First-principles data

1. MgZn₃S₂SeTe (Pm, no. 6): r2SCAN meta-GGA harmonic average of the effective mass of holes over crystal directions 0.491 m0, maximum zone-centre phonon frequency ω_max of the modelled cell 378.9 cm⁻¹, enthalpy of mixing ΔH_mix from the Pm end members Zn₄S₂SeTe and Mg₄S₂SeTe 41.26 meV atom⁻¹